Calculated properties

MgSnO₂ [P2₁/m, No. 11], uniaxially strained by +0.5% along [010] by PBEsol => V/N 16 A^3/atom